DFT results

| crystal | space group | system | method | remark | result |
|---|---|---|---|---|---|
| SrAlSiN3 | P21, #4 | C_N defect (next to 1 Al and 2 Si), substituted fraction x = 1/24 | DFT-PBEsol | - | M_tot per cell 1 μ_B; largest local spin magnetic moment μ_spin 0.347 μ_B |
| Ti2VSi2Ge | Cmmm, #65 | (0 1 0) facet, 12.8 Å slab | DFT-r2SCAN | - | electronic density of states near the Fermi level (within about 0.2 eV) 0.571 states/eV per atom |
| Sr3AsSb | Pmmn, #59 | - | DFT-PBEsol | without LO-TO splitting | highest-frequency Γ mode without LO–TO splitting 165 1/cm |
| CaAg2GeS2Se2 | C2, #5 | - | PBEsol+D3 | - | theoretical energy gap 0.2 eV |
| MgCd4S5 | R3m | (11-20) surface, 8.2 Å film | DFT-HSE06 | - | E_vac − E_CBM 3.8 eV |
| MoCoNi2Si5 | Imm2, #44 | (0 1 0) facet, 7.6 Å slab | DFT-r2SCAN | - | γ_surf 1.7 J/m² |
| YAg8 | I4/mmm, #139 | (1 1 0) facet, 18.6 Å slab | DFT-r2SCAN | - | workfunction 4.2 eV |
| Zr2Pd9Ga | P4/mmm, #123 | Ti_Zr defect, substituted fraction x = 1/4 | DFT-r2SCAN | - | electronic density of states near the Fermi level (within about 0.4 eV) 0.335 states/eV per atom |
| PdAg2 | Pnma, #62 | - | DFT-r2SCAN | - | unit-cell edge length a 7.746 Å; cell parameter along the b axis 2.804 Å; unit-cell edge length c 9.187 Å; D_calc 10.72 g/cm³; average nearest-neighbour interatomic distance 2.771 Å; minimum nearest-neighbour distance 2.763 Å |
| Zr5NbC6 | C2/m, #12 | (0 1 0) facet, 14.7 Å slab | r²SCAN+SOC | - | electronic density of states near the Fermi level (within about 0.2 eV) 0.254 states/eV per atom |
| A-site-ordered perovskite CaCu3Mn4O12 | - | Ca_Cu^{×} defect, 40-atom supercell | DFT-HSE06 | doubtful | theoretical widest band gap in the vicinity of the Fermi level 1.292 eV; theoretical gap between the highest occupied and lowest unoccupied levels 1.292 eV; M_tot per cell 19 μ_B; largest local spin magnetic moment μ_spin 2.894 μ_B |
| RuWO5 | Pmma, #51 | - | r²SCAN+rVV10 | - | theoretical energy gap 0.0 eV |
| Ta4NbGe3 | I4/mcm, #140 | (0 1 0) facet, 10.1 Å slab | DFT-r2SCAN | - | average nearest-neighbour interatomic distance 2.627 Å; film thickness t from the outermost nuclear positions 9.086 Å; minimum nearest-neighbour distance 2.568 Å |
| V7Ni | I4/mmm, #139 | Mn_Ni defect, substituted fraction x = 1/4 | DFT-r2SCAN | - | substitutional energy 0.0 eV |
| TiCu2Al | Fm-3m, #225 | Au_Al defect, substituted fraction x = 1/8 | SevenNet-0 (machine-learned potential) | - | substitutional energy 0.2 eV |
| 4H(b)-TaSe2 | - | Te_Se defect (site 1 of 2), substituted fraction x = 1/24 | rVV10 | - | electronic density of states near the Fermi level (within about 0.4 eV) 0.576 states/eV per atom |
| Rh6CoPt2 | C2/m, #12 | - | PBEsol+DMFT | - | max. long-lived d moment (PM state) 1.226 μ_B; instantaneous d-shell moment (maximum over sites) 1.819 μ_B; quasi-particle mass in units of the bare band mass 1.622 |
| Y3Sn7 | Cmmm, #65 | V_Sn^{×} defect (site 1 of 4), 30-atom supercell | DFT-r2SCAN | - | average outward displacement of the defect's nearest neighbors -0.051 Å; maximum atomic displacement in the host lattice 0.087 Å |
| IrNi5 | P-62m | (10-10) surface, 7.5 Å film | HSE03 | - | theoretical energy gap 0.0 eV |
| Sr4TiCoO8 | Cmmm, #65 | O_i^{×} defect, 28-atom supercell | SOGGA | doubtful | M_tot per cell 2.001 μ_B |
| TiMoSn | I4/mmm, #139 | - | SCAN+rVV10 | - | electronic density of states near the Fermi level (within about 0.2 eV) 0.774 states/eV per atom |
| ordered NbRhAs0.5P0.5 | P21/m, #11 | - | DFT-PBEsol | - | polycrystalline longitudinal sound velocity 6.108 km/s; transverse sound velocity vt of the polycrystalline aggregate 3.029 km/s; Debye temperature from elastic constants 414.8 K |
| Sc4Hf4BiAs3 | I4mm, #107 | - | DFT-HSE06 | doubtful: it includes the strain energy of another functional's geometry | alloy formation enthalpy from the P4/nmm parent compounds ScHfBi and ScHfAs 33.85 meV per atom |
| Cd2ZnS2Te | Imm2, #44 | (1 0 0) facet, 8.3 Å slab | DFT-HSE06 | - | E_vac − E_CBM 3.7 eV |
| Ti3Ag2 | I4/mmm, #139 | Zn_Ag defect, substituted fraction x = 1/18 | DFT-r2SCAN | doubtful: the cells may differ in a second way, such as a distortion that only some of them made, so their differences needn't come from the stated change | substitutional energy -0.3 eV |
| Mg2Cd2Zn2Se5S | C2 | - | PET-OMat-S (machine-learned potential) | - | mean atomic volume 26 Å3/atom |
| LaY3O6 | R3 | Lu substituting for La, 1 in 4 | DFT-r2SCAN | - | substitutional energy -0.2 eV |
| LaAuZnAs2 | P3m1, #156 | As_Zn^{×} defect, 45-atom supercell | TASK | - | electronic density of states near the Fermi level (within about 0.4 eV) 0.135 states/eV per atom |
| Ba2HfSe4 | I4/mmm, #139 | (1 0 0) facet, 5.1 Å slab | HISS | - | valence band maximum below the vacuum level 5.5 eV |
| ordered WS0.5Se1.5 | Pmm2, #25 | P_Se defect (site 1 of 3), substituted fraction x = 1/12 | r²SCAN+D3(BJ) | - | substitutional energy 1.3 eV |
| WTiMo2S8 | Pmm2, #25 | Re_Mo defect (site 2 of 2), substituted fraction x = 1/4 | optB88-vdW | doubtful: it includes the strain energy of another functional's geometry | substitutional energy 0.3 eV |
| M-YTaO4 | C2/c, #15 | Sr_Ta defect, substituted fraction x = 1/4 | DFT-r2SCAN | - | unit-cell edge length a 7.360 Å; cell parameter along the b axis 11.11 Å; unit-cell edge length c 5.295 Å; average distance from the impurity site to the 4 nearest atoms 2.418 Å; change in cell volume per atom 4.994 % |